First-principles data

- the gas-phase dissociative ionization e⁻ + POI2 → POI⁺ + I + 2 e⁻: B2GP-PLYP-D3(BJ)//ωB97X-D3(BJ) (remark: not checked against measurements) minimum energy thermochemically required for the reaction at 0 K 10.21 eV
- wurtzite AlN with Zn on 16.7% of the cation sites and Hf on 16.7% of the cation sites, stress-free, one quasi-random Al32Zn8Hf8N48 cell, uniform polarization reversal through the layered hexagonal structure: PBEsol (remark: the same calculation in r2SCAN+rVV10 missed its lab check; real films switch at far lower fields) theoretical intrinsic coercivity from the steepest slope of the polarization-reversal path, forward 17.0 MV/cm, intrinsic coercive field from the maximum slope of the switching path, backward 16.8 MV/cm
- hydroxylated alpha-Al2O3 (0001) surface with 15.3 bridging OH groups per square nanometre, reaction O-H* + MgCp2 → O-Mg(C5H5)* + CpH (first ligand exchange), 1.37 nm² cell: HSE06-D3(BJ)//r2SCAN+rVV10 (remark: not checked against measurements) adsorption energy before reaction (negative if bound) -1.40 eV, energy of the separated products relative to the separated reactants -0.48 eV, reaction energy from separated reactants to separated products, best site found -1.49 eV, E_rxn with the gaseous product still adsorbed, relative to the separated reactants -1.18 eV, E_des (product) 0.70 eV
- pristine W(110), inhibitor layer of 1-hexene (bound by BuCHCH2 → C6H11* + ½ H2), 1.48 nm² cell: rev-vdW-DF2//r2SCAN+rVV10 (remark: r2SCAN+rVV10 missed its lab check on layers' densities and losses) differential adsorption reaction energy per molecule, 0 → 0.7 molecules/nm² (negative = exothermic) -1.90 eV, differential adsorption reaction energy per molecule, 0.7 → 1.3 molecules/nm² (negative = exothermic) -1.99 eV, differential adsorption reaction energy per molecule, 1.3 → 2 molecules/nm² (negative = exothermic) -1.42 eV, differential adsorption reaction energy per molecule, 2 → 2.7 molecules/nm² (negative = exothermic) -1.90 eV, differential adsorption reaction energy per molecule, 2.7 → 3.4 molecules/nm² (negative = exothermic) -0.41 eV, differential adsorption reaction energy per molecule, 3.4 → 4 molecules/nm² (negative = exothermic) 0.05 eV
- InGaZnO4 in P2/m, vacancy of Zn next to interstitial H, with its cations ordered, net spin 1 μB at charge 0 and 0 μB at charge -1: HSE06 (remark: one charge is never the lowest (negative U)) ΔQ (0/-1) 4.74 amu^½ Å, largest atomic displacement between the 0 and -1 charge states 0.37 angstrom
- amorphous SiO2 with 4.1 OH per nm², H2O adsorbed on a full inhibitor layer of 2,2,6,6-tetramethyl-3,5-heptanedione (enol) (bound by Hthd + OH* → C11H19O2* + H2O; 1.4 per nm²), 1.45 nm² cell, gas at 10 Pa: transition-state theory on rev-vdW-DF2//r2SCAN+rVV10 (remark: r2SCAN+rVV10 missed its lab check on layers' densities and losses; one patch of a glass that a learned potential made; the reference surface relaxed to a lower form; the slab has a lower form) lg θeq for molecular adsorption at 250 °C, with no reactions considered -7.9
- gaseous AlBr3(thf)⁺, doublet, cation of: tribromo(tetrahydrofuran)aluminium: ωB97X-D3(BJ) ∠(Br–Al–O)_max 111 °
- CNH(ads) → NH(ads) + C(ads) on Ni(111): r2SCAN+rVV10//rev-vdW-DF2 (remark: not checked against measurements) ΔEr (each adsorbed species calculated separately) 0.08 eV
- gas-phase dissociative electron attachment e⁻ + ZrCpH3 → ZrH3⁻ + Cp: CCSD(T)//ωB97X-D3(BJ) (remark: not checked against measurements; a ground state's spin is unsure) minimum energy thermochemically required for the reaction at 0 K 4.11 eV
- wurtzite GaN with Mg on 8.33% of the cation sites and O on 8.33% of the anion sites, stress-free, one quasi-random Ga44Mg4N44O4 cell: LDA (remark: not checked against measurements) cell parameter a 3.164 angstrom, c-axis lattice parameter 5.145 angstrom
- fcc Ir(111) / melt-quenched Ti2ON (≈ 10 Å) / fcc Ir(111) trilayer, mean of 3 small samples, listed from the bottom up, close-packed rows parallel, the two leads aligned: r2SCAN (remark: this method missed its lab check; a learned potential made the glass) W_sep,rigid at the weakest cut 3.85 J m-2, relaxed work of separation at the weakest unrelaxed cut 3.07 J m-2
- slab model of the monoclinic Hf0.5Zr0.5O2 (-101) surface (P21/c, free-standing, 6 cation layers), Hf and Zr in alternate planes, bare: one-shot HSE06 on r2SCAN+rVV10 orbitals and geometries (remark: not checked against measurements) specific surface energy (mean of both faces) 1.4 J m-2, relative energy with the bulk monoclinic (P21/c) phase set to zero 498.3 meV per cation